DFT results

Compound; Case; Method; Remark; Change in atomic-sphere s occupancy Δn_s (same atom, with the defect minus without)
amorphous InGaZnO4 (cooled at 270 K/ps); "In atom (with a share of the trapped electrons; neighbours O at 2.22, 2.24 and 2.36 Å; nearest metal Ga at 3.05 Å; 2.69 Å from the defect) at interstitial H (charge -1; as a hydroxyl; nearest metals Zn at 2.5 Å, In at 2.5 Å, In at 2.7 Å, Zn at 2.7 Å and Zn at 2.8 Å)"; r2SCAN meta-GGA; "a learned potential made the glass; the structure isn't a minimum in HSE06; it may ionize in a larger cell; metals trap two of the electrons, and in HSE06 such forms are almost never as stable as charge +1; includes a lasting rearrangement of the glass"; 0.31